compound & case & functional & remark & mean bond length of peroxide O bound to 2 cations (at the polarization's positive face) [Å] & mean Bader charge of peroxide O bound to 2 cations (at the polarization's positive face) [e] \\
\hline
free-standing Hf0.5Zr0.5O2 slab (parent phase: polar orthorhombic Pca21, orientation: (100), cation layers: 6) & polar axis c, Hf and Zr in alternate planes, with 1 × (O added as a peroxide) on each face per 26 Å² cell & r2SCAN+rVV10 & not checked against measurements & 2.20 & -0.68 \\